Simulation summary

nickel interstitial in amorphous GeO2, EF at midgap by r2SCAN (remark: not checked against measurements; a learned potential made the glass) => most stable charge state 2 e
W at the coincidence interface of Ir(111) with N-terminated WC-type TaN(0001), one solute atom per 1.02 nm², matched at 16:13 surface cells, rotated by 13.9°, TaN strained by 2.7% and 2.7% by r2SCAN (remark: this method missed its lab check; an idealized interface, with no sites tried inside the TaN; the fracture surfaces are metastable) => Rice-Wang change in the work of separation per solute atom (negative if embrittling) (solute on the Ir fracture surface) -0.03 eV, change in the work of separation per area (solute on the Ir fracture surface) 0.00 J/m²
surface Al(CH3)3 splitting into Al(CH3)2 and CH3, all adsorbed, on Al/Sc-terminated Al3Sc(111) precovered with 8.6 CH3 per nm², slab cell with a surface area of 1.16 nm² by harmonic transition-state theory on optB88-vdW//rev-vdW-DF2 (remark: the same calculation in rev-vdW-DF2 missed its lab check on clean surfaces' barriers; the barrier may be too high, as the path starts above the reactants' lowest state) => log10 of the forward rate constant in s⁻¹ (200 °C) -11.9, log10 of the forward rate constant in s⁻¹ (300 °C) -8.0, log10 of the forward rate constant in s⁻¹ (400 °C) -5.2, log10 of the backward rate constant in s⁻¹ (300 °C, per site at unit coverages) 5.0, log10 of the reaction probability per collision from the gas (300 °C, if the layer doesn't block it) -18.5
amorphous In-Ga-Zn-O (In:Ga:Zn = 1:4:1), Ga atom (bonded to 4 O at 1.81 to 1.90 Å) (the highest in coupling of 3 such), melt-quench model no. 6, without defects by HSE06 on r2SCAN geometries (remark: such values missed their lab check; a learned potential made the glass) => quadrupole coupling C_Q of ⁷¹Ga 15.8 MHz
aqueous cleavage of the Si-O bond of Si(CH=CH2)(CH3)2-OSiH3 (a cluster model of a silylated oxide or low-k film) by acid hydrolysis with H3O⁺, adduct-free direct pathway, 1 M etchant, 3 added explicit waters by LC-ωPBE-D3(BJ)/SMD//B3LYP-D4 (remark: this method missed its lab check; probably too high, as the hydronium must stay beside the bond) => Gibbs energy barrier at 25 °C (largest rise from the reactants or any minimum reached first) 92.2 kJ/mol, log10 of the Eyring rate per bond in s⁻¹ (25 °C, 1 mol/L of etchant) -3.4
single iron adatom at the B-type step edge, with its triangular microfacet, on silver (111) by transition-state theory on PBEsol with r2SCAN+rVV10's prefactor (remark: the same calculation in r2SCAN+rVV10 missed its lab check on barriers; the prefactor is assumed, and may be tenfold off) => rate per path of descending the step by exchange (25 °C) 8.6e+10 s⁻¹
unmodified platinum (111), ordered monolayer of the phosphonic acid C6H2F5O3P (R-PO(OH)2 → RPO3H* + ½ H2, R = pentafluorophenyl), areal density 3.75 nm⁻², 2-molecule supercell by rev-vdW-DF2 (remark: not checked against measurements) => work function of the uncoated surface 5.99 eV
amorphous InGaZnO4 of low density (4.75 g/cm³), O vacancy holding one H (charge 0; as H on metal; the missing O was bonded to 2 In and 1 Zn; nearest metals In at 1.6 Å, Zn at 2.4 Å, In at 2.4 Å, Ga at 3.0 Å and In at 3.7 Å) by HSE06 (remark: not checked against measurements; a learned potential made the glass; it may ionize in a larger cell) => energy relative to the mean of the two neighbouring charge states (positive if this form is never stable) 0.68 eV
gas-phase ion-pair formation e⁻ + Cu(nacnac)(N2) → Cu(N2)⁻ + nacnac⁺ (rearranged) + e⁻, nacnac: N,N'-dimethyl-2,4-pentanediiminato by ωB97M-V//ωB97X-D3(BJ) (remark: not checked against measurements) => thermochemical threshold energy at 0 K 7.23 eV
monoclinic hafnium oxide, Nb_{Hf}–F_{i}, charge +1, spin 1/2, about C1 symmetry, nucleus: Nb with 7 O at 1.90 to 2.28 Å, part of the defect, 3.88 Å from the atom with the most spin by r2SCAN on HSE06 geometries => net spin on the atom (in its Voronoi cell) 0.000 electrons
amorphous In-Ga-Zn-O (In:Ga:Zn = 2:1:2), O atom (bonded to 2 In and 1 Ga at 1.83 to 2.15 Å) (the higher in coupling of 2 such), melt-quench model no. 7, without defects by r2SCAN (remark: such values missed their lab check; a learned potential made the glass) => quadrupole coupling C_Q of ¹⁷O 5.66 MHz, field-gradient asymmetry η 0.34
the aqueous reaction HCl + Sn(OH)3(OSnF(OH)2) → SnFCl(OH)2 + Sn(OH)4, undissociated molecules at 1 mol/L in pure water, no explicit solvent by PBE0-D3(BJ)/SMD//B3LYP-D4 (remark: checked against only a few measurements) => Gibbs energy of reaction at 25 °C -62.9 kJ/mol
Cu(111) (clean surface), surface Cu atom (bonded to 9 Cu, and to 2 C of the adsorbate; 0.1 Å above the adsorbate-free surface's top heavy atom; one of 2 alike) beside intact adsorbed 3-hexyne, surface coverage 0.67 nm⁻² by r2SCAN+rVV10 => shortest bond length Cu-Cu 2.46 Å, longest bond length Cu-Cu 2.78 Å, shortest bond length Cu-C (to the adsorbate) 2.09 Å, longest bond length Cu-C (to the adsorbate) 2.12 Å
an intermediate of the gas-phase ligand exchange PtF6 + SiH2I2 → PtF5I + SiH2FI, triplet, whose only reacting bonds are the old Pt-F and the new Si-F by PBE0-D3(BJ)//ωB97X-D3(BJ) (remark: not checked against measurements; strong spin-orbit coupling is left out) => enthalpy at 298 K relative to the separated reactants -261.3 kJ/mol
Al2O3/GaN(0001), Ga atom (bonded to 1 O at 1.85 Å and 2 N at 1.90 to 1.91 Å; 2.3 Å from the defect's centre; 0.6 Å into the GaN from the interface at the Ga face (0001) of GaN) at an N vacancy with added F (charge +2; 1.3 Å into the GaN from the interface at the Ga face (0001) of GaN) in a stack by r2SCAN ΔSCF on HSE06 geometries (remark: atoms' shifts narrowly missed their lab check; one small model of the interface; the glass has partly ordered) => core-level Ga 2p binding-energy shift (relative to the mean line inside the GaN without the defect) 1.99 eV
amorphous In-Ga-Zn-O (In:Ga:Zn = 1:2:1), In atom (bonded to 6 O; 2.73 Å from the defect) at interstitial H (charge -1; as a hydroxyl; nearest metals Ga at 2.5 Å, In at 2.7 Å, In at 3.0 Å, Ga at 3.1 Å and Zn at 3.1 Å) by LAK on r2SCAN geometries (remark: such values missed their lab check, which had only other elements; a learned potential made the glass; it may ionize in a larger cell; metals trap two of the electrons, and in HSE06 such forms are almost never as stable as charge +1) => quadrupole coupling C_Q of ¹¹⁵In 153 MHz
aluminum nitride (AlN), Ga_{Al}–Hf_{Al}, charge state +1 by r2SCAN (remark: such values missed their lab check) => initial-state N 1s binding-energy shift from the perfect crystal (one atom 1.2 Å from the defect's centre) 1.06 eV, initial-state N 1s binding-energy shift from the perfect crystal (one atom 2.1 Å from the defect's centre) 0.76 eV, initial-state N 1s binding-energy shift from the perfect crystal (mean over 2 atoms 2.5 Å from the defect's centre) 0.68 eV, initial-state N 1s binding-energy shift from the perfect crystal (mean over 2 atoms 3.1 Å from the defect's centre) 0.75 eV, initial-state N 1s binding-energy shift from the perfect crystal (one atom 3.4 Å from the defect's centre) 0.61 eV, initial-state N 1s binding-energy shift from the perfect crystal (one atom 4.3 Å from the defect's centre) 0.88 eV
near-interface Si vacancy bearing 4 H atoms in the Si4O5N2/Si(001) stack, distance from interface 1 into the Si: 3.4 Å by HSE06 (remark: one site in one model; a nearby site is lower; a lower state of another sort isn't counted; a broken-symmetry spin state; not checked against measurements) => passivation reaction energy (negative if exothermic) exchanging atoms with H2 molecules (Fermi level at mid-gap of Si) -3.58 eV
HZO (HfZrO4) (space group Pc), F_{O}–W_{Hf}, polar orthorhombic phase, Hf and Zr in alternate (001) planes, charge +1, spin 1, on the O site with 2 Hf and 1 Zr at a mean 2.11 Å, about C1 symmetry, nucleus: Zr with 7 O at 2.03 to 2.29 Å, 3.38 Å from the atom with the most spin by HSE06 (remark: hardly checked against measurements for such a metal; the isotropic part lacks core polarization) => axial ⁹¹Zr hyperfine coupling b (A∥ = a + 2b) -0.42 MHz
single Ta adatom at a type-A step edge (square microfacet) of Ni(111) by RPBE (remark: the adatom is metastable, as it's lower once it enters or rearranges the surface) => distance to the nearest Ni atom (at the step's foot) 2.35 Å, Bader charge (at the step's foot) 0.94 e, magnitude of its Hirshfeld spin moment (at the step's foot) 0.27 μB
amorphous In-Ga-Zn-O (In:Ga:Zn = 3:1:1), In atom (bonded to 5 O at 2.02 to 2.26 Å), melt-quench model no. 5, without defects by r2SCAN (remark: such values missed their lab check, which had only other elements; a learned potential made the glass) => quadrupole coupling C_Q of ¹¹⁵In -241 MHz, field-gradient asymmetry η 0.32
InAl3P4 (indium aluminum phosphide) (space group P-43m), Nb_{In}, ordered alloy, elemental reference states for all atomic chemical potentials by rev-vdW-DF2 with HSE06 band edges (remark: not checked against measurements) => formation energy with Fermi level in mid gap 1.51 eV, most stable charge with Fermi level in mid gap 0.00 e
wurtzite-structured ZnO(0001) thin film with tungsten-terminated WN(0001) top and bottom electrodes shorted together, 8 cation planes thick, NiAs-type WN strained to fit the film, single domain, at the interface that the polarization points away from by r2SCAN+rVV10 (remark: not checked against measurements; an interface reacted; the film reconstructed here) => areal density of contacts from the film's O to the electrode's W 33.3 per nm², shortest length of contacts from the film's O to the electrode's W 2.03 Å, mean length of contacts from the film's O to the electrode's W 2.04 Å, areal density of contacts from the film's Zn to the electrode's W 11.1 per nm², shortest length of contacts from the film's Zn to the electrode's W 2.76 Å, mean length of contacts from the film's Zn to the electrode's W 2.78 Å
gallium arsenide (GaAs), Cr_{Ga}, lowest formation energy configuration for each q by r2SCAN => transition level above valence band (+1/0) 0.19 eV, pressure coefficient of the transition level's height above the valence band (+1/0) 1 meV/GPa, pressure coefficient of the transition level's depth below the conduction band (+1/0) 110 meV/GPa; vs experimental value: GaAs (F-43m): defect level above the valence band = 0.4 eV (for Cr, donor, substitutional, absorption photoionization)